Crystal	Symmetry	Case	Method	Result
Bi₂GaPb	Fm3̄m	-	rMS-RPBEl	calculated band gap 0.00 eV
BiSe₂ (bismuth diselenide)	C2/m	under biaxial strain of +0.75% in the (001) plane	r2SCAN+D3(BJ)	longest distance from Se to its first shell of neighbours 2.965 Å; strain normal to the (001) plane -0.564 %
O₈ScTa₂V	P2	under biaxial strain of +3% in the (001) plane	LAK	magnetic moment 0.17 μB/atom
Al₅Co₂Ta	I4/mmm	-	MACE-MPA-0 (machine-learned potential)	bulk modulus 151 GPa
AuMnS₂	C2/c	lattice parameters set to AuCoS₂ values	DFT-PBEsol	density of states within about 0.2 eV of the Fermi level 0.389 states/eV per atom; spin polarisation near the Fermi level -80.22 %; largest spin moment on one atom 1.982 μB
Cd₂SrTe₄Y	P2/m	-	MACE-MPA-0 (machine-learned potential)	lowest optical phonon at the zone centre (negative if imaginary) 18.90 cm⁻¹
AlFeRh₂	P4/mmm	-	r2SCAN+rVV10	formation energy -0.69 eV/atom
Br₆Li₂Ti	P3̄1m	-	r2SCAN+D3(BJ)	volume 25.0 Å³/atom